- AlSiSe (R-3m, No. 166): LDA calculated band gap 1.07 eV